DFT results

Crystal  Symmetry  Theory  VRH shear modulus G [GPa]  Polycrystalline Young's modulus (Hill) [GPa]  Second-order elastic constant C$_{11}$ [GPa]  Second-order elastic constant C$_{12}$ [GPa]  Second-order elastic constant C$_{13}$ [GPa]  Second-order elastic constant C$_{33}$ [GPa]
tetragonal Hg$_2$GePbP$_4$  I$\bar{4}$  r2SCAN meta-GGA  32.07  82.57  92.85  50.05  51.50  90.15